Simulation summary

[r2SCAN+rVV10 with HSE06 band edges] monoclinic Ta2O5(100)/α-SeO2(100) interface: valence band offset (Ta2O5 relative to SeO2) = 0.995 eV, conduction band offset (Ta2O5 relative to SeO2) = 0.665 eV
[r2SCAN+rVV10 with HSE06 band edges] I-42d SiO2(001) on Ia-3 AgSbF6(100): valence band offset (SiO2 relative to AgSbF6) = -1.74 eV, conduction band offset (SiO2 relative to AgSbF6) = 2.75 eV
[r2SCAN+rVV10 with HSE06 band edges] cubic GaP(110)/trigonal SiO2(10-10) interface: valence band offset (GaP relative to SiO2) = 3.59 eV, conduction band offset (GaP relative to SiO2) = -2.06 eV
[r2SCAN+rVV10 with HSE06 band edges] rhombohedral MgTiO3(0001)/cubic MgS(100) interface: valence band offset (MgTiO3 relative to MgS) = -1.86 eV, conduction band offset (MgTiO3 relative to MgS) = -0.426 eV
[r2SCAN+rVV10 with HSE06 band edges] cubic KMgF3(110)/orthorhombic ScAlN2(010) [wurtzite (10-10)] interface, coincidence cell 2: valence band offset (KMgF3 relative to ScAlN2) = -5.27 eV, conduction band offset (KMgF3 relative to ScAlN2) = 0.315 eV
[r2SCAN+rVV10 with HSE06 band edges] tetragonal MgSiAs2(001)/cubic BaSnO3(100) interface: valence band offset (MgSiAs2 relative to BaSnO3) = 2.38 eV, conduction band offset (MgSiAs2 relative to BaSnO3) = 1.55 eV
[r2SCAN+rVV10 with HSE06 band edges] P-4m2 HgCdTe2(001) [zincblende (100)] on Fm-3m MgO(100): valence band offset (HgCdTe2 relative to MgO) = 1.45 eV, conduction band offset (HgCdTe2 relative to MgO) = -4.81 eV
[r2SCAN+rVV10 with HSE06 band edges] zinc-blende BN(100)/orthorhombic PdS2(001) interface: valence band offset (BN relative to PdS2) = -0.793 eV, conduction band offset (BN relative to PdS2) = 4.09 eV
[r2SCAN+rVV10 with HSE06 band edges] I41/amd YVO4(100) on Fm-3m Cs2SnCl6(111): valence band offset (YVO4 relative to Cs2SnCl6) = 0.0775 eV, conduction band offset (YVO4 relative to Cs2SnCl6) = 0.612 eV
[r2SCAN+rVV10 with HSE06 band edges] tetragonal Sr2TiO4(001)/B3 AlSb(100) interface: valence band offset (Sr2TiO4 relative to AlSb) = -3.18 eV, conduction band offset (Sr2TiO4 relative to AlSb) = -1.20 eV
[r2SCAN+rVV10 with HSE06 band edges] hexagonal BN(0001)/cubic BaSnO3(100) interface: valence band offset (BN relative to BaSnO3) = 0.412 eV, conduction band offset (BN relative to BaSnO3) = 3.35 eV
[r2SCAN+rVV10 with HSE06 band edges] cubic CsBr(110)/hexagonal InGaO3(0001) interface, coincidence cell 2: valence band offset (CsBr relative to InGaO3) = 0.386 eV, conduction band offset (CsBr relative to InGaO3) = 2.66 eV
[r2SCAN+rVV10 with HSE06 band edges] R-3m SrCN2(01-12) on Fd-3m Ge(110): valence band offset (SrCN2 relative to Ge) = -3.29 eV, conduction band offset (SrCN2 relative to Ge) = 0.442 eV
[r2SCAN+rVV10 with HSE06 band edges] half-Heusler YPtSb(110)/B3 BeTe(110) interface: valence band offset (YPtSb relative to BeTe) = 1.26 eV, conduction band offset (YPtSb relative to BeTe) = -0.476 eV
[r2SCAN+rVV10 with HSE06 band edges] orthorhombic Ba2ZnAs2(010)/scheelite HfGeO4(001) interface: valence band offset (Ba2ZnAs2 relative to HfGeO4) = 4.81 eV, conduction band offset (Ba2ZnAs2 relative to HfGeO4) = -0.315 eV
[r2SCAN+rVV10 with HSE06 band edges] cubic AlP(111)A/InSe(0001) [P-6m2] interface: valence band offset (AlP relative to InSe) = -1.21 eV, conduction band offset (AlP relative to InSe) = -0.0509 eV
[r2SCAN+rVV10 with HSE06 band edges] R-3m Ba3V2O8(0001) on P63/mmc MoSe2(0001): valence band offset (Ba3V2O8 relative to MoSe2) = -0.561 eV, conduction band offset (Ba3V2O8 relative to MoSe2) = 3.38 eV
[r2SCAN+rVV10 with HSE06 band edges] trigonal Mg3Sb2(0001)/trigonal HfSe2(0001) interface: valence band offset (Mg3Sb2 relative to HfSe2) = 1.01 eV, conduction band offset (Mg3Sb2 relative to HfSe2) = 0.526 eV
[r2SCAN+rVV10 with HSE06 band edges] tetragonal YPO4(110)/cubic CoCr2O4(111) interface: valence band offset (YPO4 relative to CoCr2O4) = -2.32 eV, conduction band offset (YPO4 relative to CoCr2O4) = 1.70 eV
[r2SCAN+rVV10 with HSE06 band edges] R-3m CuGaO2(01-12) on P4/nmm BaHCl(001): valence band offset (CuGaO2 relative to BaHCl) = 0.979 eV, conduction band offset (CuGaO2 relative to BaHCl) = -1.01 eV
[r2SCAN+rVV10 with HSE06 band edges] 4H SiC(11-20)/anosovite-type Ta3N5(110) interface: valence band offset (SiC relative to Ta3N5) = 0.698 eV, conduction band offset (SiC relative to Ta3N5) = 1.60 eV
[r2SCAN+rVV10 with HSE06 band edges] Pm-3m ScF3(110) on F-43m GaAs(110): valence band offset (ScF3 relative to GaAs) = -6.17 eV, conduction band offset (ScF3 relative to GaAs) = 1.32 eV
[r2SCAN+rVV10 with HSE06 band edges] tetragonal NaMgAs(001)/cubic Ge(100) interface: valence band offset (NaMgAs relative to Ge) = -0.982 eV, conduction band offset (NaMgAs relative to Ge) = 0.103 eV
[r2SCAN+rVV10 with HSE06 band edges] F-43m GaP(100) on P4/nmm WO3(001): valence band offset (GaP relative to WO3) = 1.70 eV, conduction band offset (GaP relative to WO3) = 2.24 eV